Computed values

compound	symmetry	system	functional	remark	result
WZrMo2S8	P-6m2, hexagonal	-	rVV10	-	density of states N(E) averaged over approximately E_F ± 0.4 eV 0.151 states/eV per atom; Hill shear modulus 26.61 GPa; E_Hill 68.54 GPa; elastic stiffness coefficient c11 174.9 GPa; elastic stiffness coefficient c12 65.03 GPa; elastic stiffness coefficient c13 11.61 GPa
Ru2Ga3	I4/mmm, tetragonal	under uniaxial strain of -0.75% in the [100] direction	r2SCAN	-	density of states N(E) averaged over approximately E_F ± 0.2 eV 0.338 states/eV per atom; strain energy 0.573 meV atom⁻¹; uniaxial stress (tension positive) -1.789 GPa
NbSi2C3	P3m1	-	EV93	-	ρλ along the c-axis 17.68 10⁻¹⁶ Ω m²
L21 ZrRu2Sn	-	-	PBEsol	-	cell volume per atom 16 Å^3/atom
WSTe	F-43m, cubic	-	mBEEF	-	cell volume per atom 22 Å^3/atom
NiGaO3	P63/mmc, hexagonal	under biaxial strain of -0.5% in the (11-20) plane	HSE06	-	cell volume per atom 10 Å^3/atom
NaMgBN2	I-4m2, tetragonal	under uniaxial strain of -1.5% in the [001] direction	SevenNet-l3i5 (machine-learned potential)	-	cell volume per atom 15 Å^3/atom
BaAuGe2	R-3m, rhombohedral	-	PBEsol	-	ΔE_f -0.5 eV atom⁻¹
Ta5Cu	C2/m	-	HSE06	-	cell volume per atom 17 Å^3/atom
Sn7Ge3PbSi	P3m1, trigonal	-	LDA	-	cell volume per atom 30 Å^3/atom
ordered AlAs0.625Sb0.375	R3m, rhombohedral	-	HISS	-	computed E_g 1.4 eV
LuOH	R-3m, rhombohedral	-	PBEsol	-	ε_s 15
Sr2ZnPBi	P21/m, monoclinic	-	r2SCAN+D3(BJ)	doubtful: it includes the strain energy of another functional's geometry	ΔE_f -1.0 eV atom⁻¹
CaAlSiN3	P21, monoclinic	-	vdW-DF-cx	-	electron effective mass m* 1.13 mₑ
TiAg	Pmma	-	optB86b-vdW	-	net magnetic moment μ 0.6 Bohr magnetons per atom
Hf4AlC2As	P-6m2, hexagonal	-	MACE-MPA-0 (machine-learned potential)	without LO-TO splitting	highest optical phonon frequency at Γ 437 cm^-1